Calculated properties

Task: estimate the DFT (LDA) result for MnFeNi4Ga2 [P4/mmm].
Answer: density of states within about 0.2 eV of the Fermi level 0.764 states/eV per atom, spin polarisation near the Fermi level -51.27 %, shear modulus (Hill average) 76.41 GPa, Young's modulus (Hill average) 204.3 GPa, elastic constant C11 272.9 GPa and elastic constant C12 155.6 GPa